Simulation summary

## wurtzite ZnS (P63mc)
HSE06@PBE results
calculated band gap: 3.21 eV
experimental value: band gap 3.91 eV (2H, 2 K, gap at Gamma)